Cu2Sn3 [R-3c]; r2SCAN; plasma frequency ωp 5.95 eV; rms band velocity at the Fermi level 8.67 ×10⁵ m/s; ρ0 × λ 12.9 ×10⁻¹⁶ Ω m²; lowest plasma frequency ωp 5.87 eV; largest intraband plasma frequency 5.99 eV; electrical resistivity times electron mean free path (ρ·λ) for transport along the best axis 12.6 ×10⁻¹⁶ Ω m²
Sc5PS4 [Immm]; r2SCAN; plasma frequency ωp 5.62 eV; rms band velocity at the Fermi level 6.81 ×10⁵ m/s; ρ0 × λ 11.1 ×10⁻¹⁶ Ω m²; lowest plasma frequency ωp 5.22 eV; largest intraband plasma frequency 6.06 eV; electrical resistivity times electron mean free path (ρ·λ) for transport along the best axis 9.65 ×10⁻¹⁶ Ω m²
Ca4AuSn8 [Pmm2]; r2SCAN; plasma frequency ωp 4.25 eV; rms band velocity at the Fermi level 6.52 ×10⁵ m/s; ρ0 × λ 19.3 ×10⁻¹⁶ Ω m²; lowest plasma frequency ωp 2.60 eV; largest intraband plasma frequency 4.89 eV; electrical resistivity times electron mean free path (ρ·λ) for transport along the best axis 14.8 ×10⁻¹⁶ Ω m²
Cu7Au4Ge [P-1]; r2SCAN; plasma frequency ωp 5.55 eV; rms band velocity at the Fermi level 7.43 ×10⁵ m/s; ρ0 × λ 12.5 ×10⁻¹⁶ Ω m²; lowest plasma frequency ωp 5.03 eV; largest intraband plasma frequency 6.14 eV; electrical resistivity times electron mean free path (ρ·λ) for transport along the best axis 10.7 ×10⁻¹⁶ Ω m²
CaCu4Al6 [P-6m2]; r2SCAN; plasma frequency ωp 4.72 eV; rms band velocity at the Fermi level 7.07 ×10⁵ m/s; ρ0 × λ 18.3 ×10⁻¹⁶ Ω m²; lowest plasma frequency ωp 4.06 eV; largest intraband plasma frequency 5.81 eV; electrical resistivity times electron mean free path (ρ·λ) for transport along the best axis 12.4 ×10⁻¹⁶ Ω m²
CsCl-type YbAg; r2SCAN; plasma frequency ωp 5.47 eV; rms band velocity at the Fermi level 5.35 ×10⁵ m/s; ρ0 × λ 9.32 ×10⁻¹⁶ Ω m²
Hf2AsSe2 [R-3m]; r2SCAN+rVV10; plasma frequency ωp 3.77 eV; rms band velocity at the Fermi level 6.77 ×10⁵ m/s; ρ0 × λ 23.8 ×10⁻¹⁶ Ω m²; lowest plasma frequency ωp 1.24 eV; largest intraband plasma frequency 4.54 eV; electrical resistivity times electron mean free path (ρ·λ) for transport along the best axis 16.5 ×10⁻¹⁶ Ω m²
Ni2PdTe3 [P21/m]; r2SCAN+rVV10; plasma frequency ωp 3.16 eV; rms band velocity at the Fermi level 3.58 ×10⁵ m/s; ρ0 × λ 18.8 ×10⁻¹⁶ Ω m²; lowest plasma frequency ωp 2.52 eV; largest intraband plasma frequency 3.90 eV; electrical resistivity times electron mean free path (ρ·λ) for transport along the best axis 12.7 ×10⁻¹⁶ Ω m²
WNi5Rh6 [C2/m]; r2SCAN; plasma frequency ωp 4.40 eV; rms band velocity at the Fermi level 2.98 ×10⁵ m/s; ρ0 × λ 8.46 ×10⁻¹⁶ Ω m²; lowest plasma frequency ωp 3.76 eV; largest intraband plasma frequency 4.95 eV; electrical resistivity times electron mean free path (ρ·λ) for transport along the best axis 6.73 ×10⁻¹⁶ Ω m²
Ca3Au4Zn4 [Immm]; r2SCAN; plasma frequency ωp 4.37 eV; rms band velocity at the Fermi level 5.96 ×10⁵ m/s; ρ0 × λ 17.1 ×10⁻¹⁶ Ω m²; lowest plasma frequency ωp 3.85 eV; largest intraband plasma frequency 5.14 eV; electrical resistivity times electron mean free path (ρ·λ) for transport along the best axis 12.7 ×10⁻¹⁶ Ω m²
Pd8Sn2P [C2/m]; r2SCAN; plasma frequency ωp 4.36 eV; rms band velocity at the Fermi level 5.90 ×10⁵ m/s; ρ0 × λ 16.3 ×10⁻¹⁶ Ω m²; lowest plasma frequency ωp 3.18 eV; largest intraband plasma frequency 5.84 eV; electrical resistivity times electron mean free path (ρ·λ) for transport along the best axis 9.70 ×10⁻¹⁶ Ω m²
Mn8Ga4CN3 [P-3m1]; r2SCAN; plasma frequency ωp 2.27 eV; rms band velocity at the Fermi level 2.32 ×10⁵ m/s; ρ0 × λ 24.6 ×10⁻¹⁶ Ω m²; lowest plasma frequency ωp 1.50 eV; largest intraband plasma frequency 2.56 eV; electrical resistivity times electron mean free path (ρ·λ) for transport along the best axis 19.7 ×10⁻¹⁶ Ω m²
La2Au4ZnSi3 [P-4m2]; r2SCAN; plasma frequency ωp 4.52 eV; rms band velocity at the Fermi level 6.38 ×10⁵ m/s; ρ0 × λ 16.7 ×10⁻¹⁶ Ω m²; lowest plasma frequency ωp 3.72 eV; largest intraband plasma frequency 4.87 eV; electrical resistivity times electron mean free path (ρ·λ) for transport along the best axis 14.1 ×10⁻¹⁶ Ω m²
Au2AgSn [Pmmn]; r2SCAN; plasma frequency ωp 5.97 eV; rms band velocity at the Fermi level 9.99 ×10⁵ m/s; ρ0 × λ 14.6 ×10⁻¹⁶ Ω m²; lowest plasma frequency ωp 5.54 eV; largest intraband plasma frequency 6.29 eV; electrical resistivity times electron mean free path (ρ·λ) for transport along the best axis 13.8 ×10⁻¹⁶ Ω m²
NiIrZnSn [F-43m]; r2SCAN; plasma frequency ωp 6.38 eV; rms band velocity at the Fermi level 6.30 ×10⁵ m/s; ρ0 × λ 8.44 ×10⁻¹⁶ Ω m²; spin polarisation of the current 10 %
ErNiSi2 [Cmcm]; r2SCAN; plasma frequency ωp 4.80 eV; rms band velocity at the Fermi level 6.47 ×10⁵ m/s; ρ0 × λ 14.7 ×10⁻¹⁶ Ω m²; lowest plasma frequency ωp 3.92 eV; largest intraband plasma frequency 5.24 eV; electrical resistivity times electron mean free path (ρ·λ) for transport along the best axis 12.4 ×10⁻¹⁶ Ω m²
Y6Ge2SiTe3 [C2/m]; r2SCAN+rVV10; plasma frequency ωp 1.79 eV; rms band velocity at the Fermi level 5.55 ×10⁵ m/s; ρ0 × λ 87.0 ×10⁻¹⁶ Ω m²; lowest plasma frequency ωp 1.65 eV; largest intraband plasma frequency 1.88 eV; electrical resistivity times electron mean free path (ρ·λ) for transport along the best axis 80.0 ×10⁻¹⁶ Ω m²
AgNiS2 [R-3m]; r2SCAN; plasma frequency ωp 2.47 eV; rms band velocity at the Fermi level 2.71 ×10⁵ m/s; ρ0 × λ 27.5 ×10⁻¹⁶ Ω m²; lowest plasma frequency ωp 0.54 eV; largest intraband plasma frequency 3.00 eV; electrical resistivity times electron mean free path (ρ·λ) for transport along the best axis 18.9 ×10⁻¹⁶ Ω m²
Mg2In3Sn4 [C2/m]; r2SCAN; plasma frequency ωp 5.18 eV; rms band velocity at the Fermi level 8.98 ×10⁵ m/s; ρ0 × λ 17.6 ×10⁻¹⁶ Ω m²; lowest plasma frequency ωp 3.46 eV; largest intraband plasma frequency 6.59 eV; electrical resistivity times electron mean free path (ρ·λ) for transport along the best axis 11.6 ×10⁻¹⁶ Ω m²
LiTl3U2Se6 [C2/m]; r2SCAN+rVV10; plasma frequency ωp 0.54 eV; rms band velocity at the Fermi level 1.36 ×10⁵ m/s; ρ0 × λ 251 ×10⁻¹⁶ Ω m²; lowest plasma frequency ωp 0.17 eV; largest intraband plasma frequency 0.84 eV; electrical resistivity times electron mean free path (ρ·λ) for transport along the best axis 108 ×10⁻¹⁶ Ω m²
TbRhIn5 [P4/mmm]; r2SCAN; plasma frequency ωp 4.87 eV; rms band velocity at the Fermi level 8.36 ×10⁵ m/s; ρ0 × λ 18.5 ×10⁻¹⁶ Ω m²; lowest plasma frequency ωp 3.86 eV; largest intraband plasma frequency 5.30 eV; electrical resistivity times electron mean free path (ρ·λ) for transport along the best axis 15.8 ×10⁻¹⁶ Ω m²
Y4In2O [P21/m]; r2SCAN; plasma frequency ωp 1.68 eV; rms band velocity at the Fermi level 2.98 ×10⁵ m/s; ρ0 × λ 54.7 ×10⁻¹⁶ Ω m²; lowest plasma frequency ωp 1.22 eV; largest intraband plasma frequency 2.18 eV; electrical resistivity times electron mean free path (ρ·λ) for transport along the best axis 35.1 ×10⁻¹⁶ Ω m²
LaCu2Al9 [I41/amd]; r2SCAN; plasma frequency ωp 4.15 eV; rms band velocity at the Fermi level 4.95 ×10⁵ m/s; ρ0 × λ 15.5 ×10⁻¹⁶ Ω m²; lowest plasma frequency ωp 3.53 eV; largest intraband plasma frequency 5.17 eV; electrical resistivity times electron mean free path (ρ·λ) for transport along the best axis 10.5 ×10⁻¹⁶ Ω m²
TaSeS [R3m]; r2SCAN+rVV10; plasma frequency ωp 2.18 eV; rms band velocity at the Fermi level 2.70 ×10⁵ m/s; ρ0 × λ 30.4 ×10⁻¹⁶ Ω m²; lowest plasma frequency ωp 0.46 eV; largest intraband plasma frequency 2.65 eV; electrical resistivity times electron mean free path (ρ·λ) for transport along the best axis 20.6 ×10⁻¹⁶ Ω m²